First-principles data

HSE06 run on alpha-Cu3V2O8 in P-1, Al substituting for Cu (4-fold site), 1 in 6 (remark: doubtful: it includes the strain energy of another functional's geometry) finished: ΔE_sub = -3.79 eV
r²SCAN run on Hf3Zr4TaN8 in No. 166, point defect Pb_Zr (site 1 of 2), 1 of 8 replaced finished: unit cell dimension a = 6.456 angstrom, c-axis lattice parameter = 15.96 angstrom, mean dopant-site bond length (CN = 6) = 2.530 angstrom, ΔV_atom/V_atom = 2.718 %